HISS run on AlInPSb (11-20) [P3m1], slab thickness = 8.5 Å finished: ionisation energy = 5.52 eV
PBEsol run on SnTaO3 [C2], (100) surface, 10.3 Å film finished: ionisation energy = 5.70 eV
sX-LDA run on Sn2Pb2SSe3 (110) [P4mm], slab thickness = 6.0 Å finished: ionisation energy = 4.47 eV
r2SCAN run on CoSb2F12 (cobalt(II) hexafluoroantimonate) [P-1], sheet, 2-layer-thick film finished: ionisation energy = 8.36 eV
r2SCAN+SOC run on PtLaAs (110) [I4_1md], slab thickness = 5.9 Å finished: ionisation energy = 3.65 eV
r2SCAN run on Rb2TeO2F4, (110) film, t_film ≈ 10 Å, surface ∥ parent {10-10}_hex, Cs replacing the outermost Rb finished: ionisation energy = 5.51 eV
PBEsol run on BaO (baria), (10-10) film, thickness of about 8 Å, with substitution of the outermost Ba by Pb finished: ionisation energy = 4.51 eV
HSE06 run on AlInP2 (110) [I-42d], slab thickness = 6.0 Å finished: ionisation energy = 5.95 eV